Simulation summary

Task: estimate the DD-PBE0 on HSE06 geometries result for the v_B defect in zinc-blende boron nitride (charge 0, spin 3/2, about Td symmetry, nucleus: B with 4 N at 1.52 to 1.58 Å, 1.52 Å from the atom with the most spin, mean of 12 alike).
Answer: a_iso(¹¹B) -5.56 MHz, b(¹¹B) (A∥ = a + 2b) 1.00 MHz and Voronoi spin population of the atom -0.004 electrons